{"formula": "SnGe2S5O", "sg": "P1", "xc": "PBE", "alloy formation enthalpy from the C2 parent compounds SnGe2O6 and SnGe2S6 [meV per atom]": 13.88}